Simulation summary

Task: estimate the DFT-PBEsol result for CaAuIn(100) surface (space group Pnma, orthorhombic) (d$_{slab}$ = 10.9 Å).
Answer: surface energy 0.9 J/m²

Q: What does HSE12s give for a (110) film of ordered W$_{0.5}$Mo$_{0.5}$Pt$_{2}$ (thickness t ≈ 8 Å)?
A: The work function is 5.0 eV.

Q: What does TASK give for a sheet of ordered MoTeSe$_{0.5}$S$_{0.5}$ (remark: doubtful)?
A: The ionization energy is 5.2 eV.

Q: What does rMS-RPBEl give for Y$_{5}$Pd$_{4}$In(101) surface (space group P4/mmm, tetragonal) (d$_{slab}$ = 13.7 Å)?
A: The work function is 3.5 eV.

Q: What does hybrid DFT (HSE06) give for ordered Hf$_{0.6}$Zr$_{0.4}$C (space group I4/mmm, tetragonal)?
A: The density of states within about 0.2 eV of the Fermi level is 0.093 states/eV per atom.

Q: What does DFT (LDA) give for Ni4CuAl3 (space group P4/mmm)?
A: The calculated band gap is 0.0 eV.

Task: estimate the DFT (LDA) result for Sc$_{3}$IrRh$_{2}$Sn$_{3}$(10-10) surface (space group P-62m, hexagonal) (d$_{slab}$ = 12.8 Å) (remark: doubtful: it includes the strain energy of another functional's geometry).
Answer: surface energy 1.7 J/m²

Task: estimate the hybrid DFT (HSE06) result for Mn$_{9}$SiGe$_{2}$ (space group P-3m1, trigonal) (remark: doubtful: the cell isn't fully relaxed).
Answer: calculated band gap 0.0 eV

Q: What does r2SCAN+SOC give for Au$_{2}$Cu(001) surface (space group I4/mmm, tetragonal) (d$_{slab}$ = 5.5 Å)?
A: The density of states within about 0.2 eV of the Fermi level is 0.288 states/eV per atom.

Task: estimate the HISS result for a sheet of GeI$_{2}$ (space group R-3m, rhombohedral) (3-layer).
Answer: electron affinity 3.5 eV

Q: What does PBEsol+DMFT give for Ca$_{2}$Mn$_{2}$CuNiAs$_{4}$ (space group I2$_{1}$2$_{1}$2$_{1}$, orthorhombic)?
A: The largest lasting moment of a d shell in the paramagnet is 3.585 μB and the largest instantaneous moment of a d shell is 3.715 μB.

Task: estimate the DFT-PBEsol result for La$_{2}$YGa$_{3}$N$_{6}$ (space group C2, monoclinic).
Answer: volume 14 Å³ per atom